At the ωB97X-D3(BJ) level, the transition state for gas-phase oxidative addition of SiH4 to Ir(CH2CHCH2)(CO)2 to give IrH(CH2CHCH2)(SiH3)(CO)2 (singlet path) shows a modulus of the imaginary frequency ω‡ of 137 cm^-1 and a net Hirshfeld charge on the first reactant moiety of 0.03 e.

At the rev-vdW-DF2//r²SCAN+rVV10 level, the etch step *TiCl2 + *O + HF(g) + HF(g) → *TiCl2-F + *O-H + HF(g), where F is shared with Ti (HF splitting its H-F bond over TiCl2 and O, with a second HF as the proton's relay) on rutile TiO2(110) after chlorination to a terminal Cl density of 2.6/nm² and a bridging Cl density of 2.6/nm² (at a site where one Ti atom starts bonded to O at 1.83, O at 1.84, O at 1.96, O at 2.01, Cl at 2.47, Cl at 2.50 Å, 1.15 nm² cell) (remark: not checked against measurements; a barrierless path may exist; a higher saddle may lie on the way; includes the strain of a crowded layer; other bonds change too; sensitive to the slab's thickness; the barrier may be largely the molecule's release from another site; the product isn't quite the equation's; the saddle covers only a later part of the step; the saddle covers only part of the step) shows a backward barrier from the adsorbed product state of 1.24 eV.